Simulation summary

r²SCAN+rVV10 predicts that monoclinic MoO2(100) grown on orthorhombic ScAlN2(100) [wurtzite (11-20)] has a closest atomic contact across the interface of 2.05 Å and an interface dipole of 2.12 eV.

r²SCAN+rVV10 with HSE06 band edges gives hexagonal AlN(11-20)/α-SeO2(100) a valence-band edge of AlN above that of SeO2 of 1.59 eV and a conduction-band edge of AlN above that of SeO2 of 2.21 eV.

a dielectric-dependent hybrid + spin-orbit coupling predicts that the BaSnO3/BaZrO3 interface on BaSnO3(001) (remark: this method failed a lab check: barrier for electrons) has a conduction-band edge of BaZrO3 above that of BaSnO3 of 2.34 eV.

HSE06 with r²SCAN's spin-orbit shift predicts that a vertical ScOBr/arsenene heterostructure of monolayers has a theoretical Eg(arsenene) of 2.12 eV and a theoretical Eg(ScOBr) of 4.83 eV.